Simulation summary

r2SCAN+rVV10 run on MgMn₃Se₄ in Pmn2₁, No. 31 finished: VB1–VB2 splitting in the spin channel of the VBM = 0.21 eV
r2SCAN+U run on Ni₂Ge₃O₈ in C2/m, No. 12 finished: VB1–VB2 splitting in the spin channel of the VBM = 0.32 eV
r²SCAN run on Cd₂ZnPuO₆ in R3, No. 146 finished: VB1–VB2 splitting in the spin channel of the VBM = 0.61 eV
r²SCAN run on KOsOF4 in C2/m finished: VB1–VB2 splitting in the spin channel of the VBM = 0.03 eV